Calculated properties

1. monoclinic (P21/c) Hf0.5Zr0.5O2 with Ba on 6.25% of the cation sites and compensating vacancies on 3.12% of the O sites, stress-free, one quasi-random Hf15Zr15Ba2O62 cell: r2SCAN+rVV10 (remark: not checked against measurements) Hill-averaged bulk modulus 157 GPa, isotropic aggregate shear modulus, (GV + GR)/2 90 GPa
2. CH2CHCH(a) → C2H2(a) + CH2(a) at the Si-terminated CoSi2(111) surface: harmonic transition-state theory on rev-vdW-DF2 (remark: this method missed its lab check on barriers) log10 of the forward rate constant in s⁻¹ at 200 °C 3.4, log10 of the forward rate constant in s⁻¹ at 300 °C 5.1, log10 of the forward rate constant in s⁻¹ at 400 °C 6.3, log10 of the reverse reaction rate per site in s⁻¹ at unit coverages and 300 °C 4.8
3. the reaction CH3CO* → CH3* + CO* on Mo(111): RPBE//rev-vdW-DF2 (remark: not checked against measurements) reaction energy for separately adsorbed reactants and products -0.28 eV
4. polar orthorhombic (Pca21) ZrO2 with Y on 3.12% of the cation sites and Ta on 3.12% of the cation sites, stress-free, one quasi-random Zr30YTaO64 cell: LDA mean static relative permittivity at constant strain 24.7, κ along the long axis a (static, fixed strain) 21.4, b-axis static k value at fixed strain 27.0, static dielectric constant along the polar c axis at fixed strain 25.6